Computed values

Rb2YScS4 in P-3m1 | PET-OMat-S (machine-learned potential) | shear modulus (Hill average) 26.81 GPa | Young's modulus (Hill average) 67.01 GPa | elastic constant C11 83.45 GPa | elastic constant C12 28.49 GPa | elastic constant C13 23.63 GPa | elastic constant C33 83.49 GPa
SrRh2SiAs in I4mm, (100)-oriented surface, film thickness 8.2 Å | MS-B86bl (remark: doubtful: it includes the strain energy of another functional's geometry) | surface energy 1.10 J/m2